Calculated properties

When SnO2 (P42/mnm) with S on 1.04% of the O sites (5.7×10²⁰ cm⁻³) (periodic array of neutral dopants, at the undoped r2SCAN lattice, site symmetry m, no spin-orbit coupling) is calculated with LAK on r2SCAN geometries (remark: not checked against measurements; another form is close in energy, and other methods may prefer it), the rms electron–impurity matrix element times supercell volume at momentum transfer 0.57 Å⁻¹, 1.07 eV from the band edge is 26 eV Å³.
We ran r2SCAN+rVV10 on an N atom (bonded to 2 C and Ga, and to Ga of the surface) of intact adsorbed Ga(NMe2)3 on amorphous InGaZnO4 with 6.9 OH groups/nm² (surface coverage 0.86 nm⁻²) (remark: one small patch, and a learned potential made the glass; the surface is metastable, as it has a lower form; a bond of the surface opens) and found that its bonded N–C distance is 1.48 Å, its bonded N–Ga distance is 2.00 Å, its N–Ga bond length to the surface is 1.99 Å and its height along the surface normal, measured from the adsorbate-free slab's topmost heavy atom is 0.8 Å.
When a free-standing 1.7 nm thick (100) film of AuAl2 (Fm-3m) (11 atomic layers, both faces Al-terminated, 300 K, current along [001]) is calculated with PBEsol + non-self-consistent spin-orbit coupling on rescaled r2SCAN geometries (remark: not checked against measurements), the ballistic conductance per unit width for a Fermi level shift of -0.2 eV is 14.4 G₀/nm, the ballistic conductance per unit width for a Fermi level shift of -0.1 eV is 15.0 G₀/nm, the ballistic conductance per unit width for a Fermi level shift of +0.1 eV is 14.1 G₀/nm and the ballistic conductance per unit width for a Fermi level shift of +0.2 eV is 13.8 G₀/nm.
We ran r2SCAN with half a core hole on an O atom (neighbours Zn at 1.95 Å (which has 3 O), Zn at 1.96 Å (4 O), Zn at 1.98 Å (5 O), Zn at 1.99 Å (4 O); 2.65 Å from the defect) at an O vacancy (charge 0; the missing O was bonded to 1 Ga and 3 Zn; nearest metals Zn at 1.4 Å, Ga at 1.7 Å, Zn at 1.9 Å, Zn at 2.4 Å and Zn at 3.4 Å) in amorphous Ga-Zn oxide (Ga:Zn = 1:2) (1 eV broadening, energy scale calibrated to ZnO's measured peak) (remark: not checked against measurements; a learned potential made the glass) and found that its X-ray absorption cross-section σ at O K-edge peak 1 of 3 is 0.76 Mb, its O K-edge XAS intensity at the top of peak 2 of 3 (as a cross section) is 1.22 Mb and its oxygen K-edge X-ray absorption cross section at peak 3 of 3 is 0.60 Mb.
When the O atom (of those within 4 Å) whose 1s level changes most at an O vacancy (charge 0) in amorphous In-Ga oxide (In:Ga = 1:5) is calculated with r2SCAN with a full core hole (remark: such values missed their lab check; a learned potential made the glass; some sites include a lasting rearrangement of the glass), the mean O K-edge absorption onset over 32 sites (cross-section threshold 0.25 Mb, 1 eV broadening, calibrated to the measured ZnO peak) is 532.08 eV, the lowest site-resolved O K-edge NEXAFS onset (32 sites, threshold of 0.25 Mb, spectra broadened by 1 eV and calibrated to the experimental peak of ZnO) is 531.16 eV, the 32-site maximum of the O K-shell photoabsorption threshold Eth (0.25 Mb crossing, 1 eV smearing, calibrated to the experimental ZnO peak position) is 533.06 eV, the 1σ scatter of the O K-edge XAS onset over 32 sites is 0.52 eV, the ⟨E_onset⟩ of the O K edge (mean of 4 sites coordinated to 2 Ga, σ_abs = 0.25 Mb, broadening 1 eV, aligned to exp. ZnO peak) is 531.42 eV and the ⟨E_onset⟩ of the O K edge (mean of 15 sites coordinated to 3 Ga, σ_abs = 0.25 Mb, broadening 1 eV, aligned to exp. ZnO peak) is 532.31 eV.
When an O atom (neighbours Zn at 1.94 Å (which has 4 O), Zn at 1.94 Å (4 O), In at 2.14 Å (6 O); 3.61 Å from the defect) at an O vacancy (charge 0; the missing O was bonded to 1 In and 3 Zn; nearest metals In at 1.8 Å, Zn at 1.9 Å, Zn at 2.1 Å, Zn at 2.7 Å and Zn at 3.7 Å) in amorphous In-Ga-Zn oxide (In:Ga:Zn = 5:1:6) is calculated with r2SCAN with a full core hole (remark: such values missed their lab check; a learned potential made the glass), the chemical shift of the O K absorption edge onset vs. the same atom with the defect absent is -0.10 eV and the O K-edge absorption centroid shift relative to the same atom without the defect is 0.32 eV.
When the reaction O-SiH2(NEt2)* + O3 → O-SiH2(NEtCHMe-OOOH)* (oxidant's insertion; following O-H* + SiH2(NEt2)2 → O-SiH2(NEt2)* + HNEt2; the grafted Si is bonded to one O of the surface) on α-cristobalite SiO2(101) with 4.9 single silanols per nm² (1.63 nm² cell) is calculated with r2SCAN+rVV10 (remark: not checked against measurements), the reaction energy at the most stable site found, from separated reactants to product is -2.58 eV.
We ran ωB97M-V/C-PCM//B3LYP-D4 on the aqueous-phase oxidation of Zn(OH)(H2O)2-TeH (a model cluster for ZnTe) with Br2 at the Zn-Te bond (3 additional explicit water molecules, 1 M etchant, stepwise oxidation) (remark: this method missed its lab check; the metal has fewer neighbors than in many solids, so may react far more easily than its film; the metal may hold too few waters; ωB97M-V's barriers on metals are below measured ones) and found that its maximum Gibbs energy rise from the reactants or any minimum to a later transition state at 25 °C is 6.1 kJ mol⁻¹ and its log10 of the Eyring rate constant per bond (s⁻¹) at 25 °C and 1 M etchant is 11.7.